Computed values

When Br(N) in trigonal molybdenum mononitride (MoN) [P3m1, No. 156] (1 in 18) is calculated with DFT (LDA) (remark: doubtful: it includes the strain energy of another functional's geometry), the substitutional energy is 6.90 eV.
We ran DFT (LDA) on a (010)-oriented surface of monoclinic Ga6P2As3Sb [Cm, No. 8] (17.9 Å film) (remark: doubtful: it includes the strain energy of another functional's geometry) and found that its E_surf is 0.75 J/m^2.
We ran DFT-PBEsol on orthorhombic Ti11SbAl4C8 [Aem2, No. 39] (far pair) and found that its density of states N(E) averaged over approximately E_F ± 0.4 eV is 0.354 states/eV per atom and its pair interaction energy (negative = attractive) is 0.244 eV.
We ran DFT-r2SCAN on Ni substituting for Cu in Ag7Cu2 [R-3] (1 in 8) and found that its a is 4.924 Å, its cell parameter along the c axis is 20.63 Å, its mean distance between the dopant and its 12 nearest neighbours is 2.782 Å and its ΔV/V (per-atom volumes) is -0.178 %.
When neutral v(Ti) (site 1 of 5) in triclinic CrTi5C2N4 [P1, No. 1] (24-atom cell) is calculated with DFT-r2SCAN, the density of states N(E) averaged over approximately E_F ± 0.4 eV is 0.214 states/eV per atom, the spin polarisation near the Fermi level is 0.70 %, the M_tot per cell is 4.769 Bohr magnetons and the largest local magnetic moment (spin contribution) is 2.322 Bohr magnetons.
We ran DFT-r2SCAN on the (10-10) surface of BaZn [P63/mmc] (12.0 Å film) and found that its vacuum work function is 2.53 eV.
We ran DFT-r2SCAN on neutral v(Sn) (site 2 of 2) in tetragonal Sn3Mg [I4/mmm, No. 139] (32-atom cell) and found that its density of states N(E) averaged over approximately E_F ± 0.4 eV is 0.483 states/eV per atom.
We ran DFT-HSE06 on neutral W(Mo) (next to 8 Mo) in tetragonal Mo8W [I4/mmm, No. 139] (27-atom cell, W-rich) (remark: doubtful: it includes the strain energy of another functional's geometry) and found that its defect formation energy is 0.00 eV.